First-principles data

Task: estimate the HSE06-D3(BJ)//r2SCAN+rVV10 result for the reaction O-H* + HfCp(NMe2)3 → O-Hf(C5H5)(NMe2)2* + HNMe2 (HfCp(NMe2)3 = (cyclopentadienyl)tris(dimethylamido)hafnium) at a full inhibitor layer of butyl(dimethylamino)dimethylsilane (bound by SiMe2(nBu)(NMe2) + H* → SiC6H15* + C2H7N; 2.5 per nm²) on a-HfO2 (6.7 OH/nm²) (supercell area of 1.19 nm²) (remark: not checked against measurements; from a constrained structure, not a true saddle; one patch of a glass that a learned potential made).
Answer: ETS − E(separated reactants) 5.76 eV, activation energy Ea referenced to the adsorbed state 6.58 eV and transition-state energy difference between the inhibited and uninhibited surfaces (inhibited − uninhibited, each at its best site) 7.51 eV

Task: estimate the optB88-vdW//r2SCAN+rVV10 result for the reaction O-[C2H5]* + MoCl5 → O-MoCl4* + [C2H5]Cl at a full inhibitor layer of iodoethane (bound by EtI + H* → C2H5* + HI; 4.5 per nm²) on a-Al2O3 (7.2 OH/nm²) (supercell area of 1.11 nm²) (remark: not checked against measurements; from a constrained structure, not a true saddle; one patch of a glass that a learned potential made; the slab has a lower form).
Answer: ETS − E(separated reactants) 1.43 eV and activation energy Ea referenced to the adsorbed state 2.85 eV

Q: What does PBE0-D3(BJ) on r2SCAN+rVV10 geometries give for the reaction Si-N + H2S → Si-SH + H-N of one molecule with one Si-N bond in amorphous-phase Si3N4 (attack on Si bonded to 4 N, cleaving one typical 1.65 Å bond to N that bridges 2 Si at 129°) (remark: barely checked against measurements; a learned potential made the glass; other bonds change too; probably about 0.2 eV too low, to judge by coupled cluster on molecules; the highest of 2 saddles; the attacked bond doesn't fully break; the search may have missed a lower form)?
A: The ΔE‡ (relative to the separated gas molecule and glass) is 4.14 eV and the reaction barrier measured from the molecule's most stable state beside the bond is 0.69 eV.

Q: What does r2SCAN+rVV10 give for the reaction O-H* + Ru(EtCp)2 → O-Ru(EtCp)* + EtCpH (Ru(EtCp)2 = bis(ethylcyclopentadienyl)ruthenium) at a full inhibitor layer of CF3COOH (bound by CF3COOH + OH* → C2O2F3* + H2O; 3.4 per nm²), less one molecule per cell, on a-SiO2 (4.1 OH/nm²) (supercell area of 1.45 nm²) (remark: not checked against measurements; an unconfirmed saddle; one patch of a glass that a learned potential made; the slab has a lower form)?
A: The ETS − E(separated reactants) is 1.68 eV and the activation energy Ea referenced to the adsorbed state is 2.53 eV.

Task: estimate the r2SCAN+rVV10 result for the reaction O-H* + MoCl5 → O-MoCl4* + HCl at a full inhibitor layer of acetylacetone (enol) (bound by Hacac + OH* → C5H7O2* + H2O; 3.1 per nm²), less one molecule per cell, on a-Ta2O5 (4.7 OH/nm²) (supercell area of 1.27 nm²) (remark: not checked against measurements; one patch of a glass that a learned potential made; the slab has a lower form).
Answer: ETS − E(separated reactants) -0.77 eV, activation energy Ea referenced to the adsorbed state 0.66 eV, transition-state energy difference between the inhibited and uninhibited surfaces (inhibited − uninhibited, each at its best site) 1.38 eV, reaction energy to the adsorbed products, relative to the separated reactants -1.68 eV and ΔEr for non-interacting reactants going to non-interacting products -1.33 eV

Task: estimate the r2SCAN+rVV10 result for the reaction MoO2Cl2 → MoO2Cl2* (between the inhibitors) at a full inhibitor layer of aniline (bound by aniline → C6H6N* + ½ H2; 4.5 per nm²) on TiN (100), bare (supercell area of 1.78 nm²) (remark: not checked against measurements; the top may be a constrained point on the way into the layer).
Answer: ETS − E(separated reactants) 0.69 eV

Q: What does optB88-vdW//r2SCAN+rVV10 give for the reaction [C2H3O2]* + AlMe2(OiPr) → Me* + [C2H3O2]AlMe(OiPr)* (AlMe2(OiPr) = isopropoxodimethylaluminium) at a full inhibitor layer of acetic acid (bound by AcOH → C2H3O2* + ½ H2; 7.6 per nm²) on bare Ru(0001) slab (supercell area of 1.57 nm²) (remark: not checked against measurements)?
A: The ETS − E(separated reactants) is 0.80 eV, the activation energy Ea referenced to the adsorbed state is 1.84 eV and the reaction energy to the adsorbed products, relative to the separated reactants is -0.68 eV.

Q: What does rev-vdW-DF2//r2SCAN+rVV10 give for the reaction MoOF4 → MoF4* + O* at a full inhibitor layer of butanethiol (bound by BuSH → C4H9* + S* + ½ H2; 2.7 per nm²), less one molecule per cell, on bare W(110) slab (supercell area of 1.48 nm²) (remark: not checked against measurements)?
A: The ETS − E(separated reactants) is -3.38 eV, the activation energy Ea referenced to the adsorbed state is 0.06 eV, the transition-state energy difference between the inhibited and uninhibited surfaces (inhibited − uninhibited, each at its best site) is 0.20 eV and the reaction energy to the adsorbed products, relative to the separated reactants is -3.60 eV.

Q: What does optB88-vdW//r2SCAN+rVV10 give for the reaction MoO2Cl2 → MoO2Cl* + Cl* at a full inhibitor layer of 1-hexyne (bound by BuCCH → C6H9* + ½ H2; 5.9 per nm²) on bare Mo(110) slab (supercell area of 1.54 nm²) (remark: not checked against measurements; the inhibitors move aside, over an unknown barrier; the top may be a constrained point on the way into the layer)?
A: The ETS − E(separated reactants) is 1.73 eV.

Task: estimate the rev-vdW-DF2 on r2SCAN+rVV10 geometries result for the reaction Si-O + H2O → Si-OH + H-O of one molecule with one Si-O bond in Si36F8O68 model of FSG (SiOF) containing 7 atom % F (attack on Si bonded to 4 O, cleaving one typical 1.62 Å bond to O that bridges 2 Si at 135°) (remark: barely checked against measurements; the glass is a bond-switching model; probably about 0.2 eV too low, to judge by coupled cluster on molecules).
Answer: ΔE‡ (relative to the separated gas molecule and glass) 1.29 eV and reaction barrier measured from the molecule's most stable state beside the bond 1.68 eV

Q: What does rev-vdW-DF2//r2SCAN+rVV10 give for the reaction [C5H7O2]* + Ru(tmm)(CO)3 → [C5H7O2]Ru(tmm)(CO)2* + CO (Ru(tmm)(CO)3 = tricarbonyl(trimethylenemethane)ruthenium) at a full inhibitor layer of acetylacetone (enol) (bound by Hacac → C5H7O2* + ½ H2; 2.7 per nm²) on bare Cu(111) slab (supercell area of 1.48 nm²) (remark: not checked against measurements; from a constrained structure, not a true saddle)?
A: The ETS − E(separated reactants) is 1.75 eV and the activation energy Ea referenced to the adsorbed state is 2.06 eV.